LuYO3 (space group P3m1); MS2; E_form: -3.77 eV/atom
Sc₄InB₂N₇ (space group #8); PET-OMat-S (machine-learned potential); E_form: -1.01 eV/atom
FeCo₉ (space group #187); PET-OMat-S (machine-learned potential); E_form: 0.02 eV/atom
P₂S₃ (space group #14); PBE+D3(BJ); E_form: -0.15 eV/atom; vs experimental value: P2S3 (phase not stated): formation enthalpy -19.2 kcal/mol (relative to white phosphorus)
LaBa₂NbO₆ (space group #123); DFT-r2SCAN; E_form: -3.10 eV/atom
SnP (space group P63/mmc), started as wurtzite; DFT-PBE; E_form: 0.02 eV/atom
BaZrSi₃O₉ (space group #188); DFT-PBE; E_form: -3.05 eV/atom
Ti₂GeO (space group #65); MACE-MPA-0 (machine-learned potential) (remark: doubtful: it relaxed to a cell whose proportions differ from the given one's by over 8%); E_form: -1.20 eV/atom
Cd₃SSeTe (space group #156); SevenNet-0 (machine-learned potential); E_form: -0.56 eV/atom
Y₂CoMnO₆ (space group #187); DFT (LDA) (remark: doubtful: it includes the strain energy of another functional's geometry); E_form: -2.85 eV/atom
Eu₃MnFeC₆ (space group #176); PBE+U; E_form: -0.03 eV/atom
PdCo2 (space group P-3m1); DFT-PBEsol (remark: doubtful: it includes the strain energy of another functional's geometry); E_form: 0.10 eV/atom
In₂GaN₃ (space group #44); MACE-MPA-0 (machine-learned potential); E_form: -0.12 eV/atom
Y2Sc5GaN8 (space group C222); PET-OMat-S (machine-learned potential); E_form: -1.60 eV/atom
Nb₂CrB₂ (space group #127); DFT-PBE; E_form: -0.66 eV/atom
CoPd3AgCd3 (space group P4mm); PET-OMat-S (machine-learned potential); E_form: -0.03 eV/atom